Simulation summary

[r2SCAN with spin–orbit coupling] Pa2O4S (R-3m, rhombohedral): valence-band spin splitting = 0.00 meV, valence-band spin-splitting coefficient α = 0.00 eV Å, conduction-band spin splitting = 0.00 meV, conduction-band spin-splitting coefficient α = 0.00 eV Å
[DFT (r2SCAN)] VSbS2 (C2/c, monoclinic): N_3d(EF) of V in states/(eV·V atom) = 0.74, N_5s(EF) of Sb in states/(eV·Sb atom) = 0.053, N_5p(EF) of Sb in states/(eV·Sb atom) = 0.32, N_3p(EF) of S in states/(eV·S atom) = 0.14
[DFT (r2SCAN)] Cu3(P2O7)2 (P21/c, monoclinic): average atomic basin volume of copper from Bader analysis = 9.1 Å3, average atomic basin volume of phosphorus from Bader analysis = 2.8 Å3, average atomic basin volume of oxygen from Bader analysis = 14.9 Å3
[DFT (r2SCAN)] Y2Ni5Pt5 (Pmmm): maximum ρλ over the transport axes = 16.2 ×10⁻¹⁶ Ω m², spin polarisation of the current = 16 %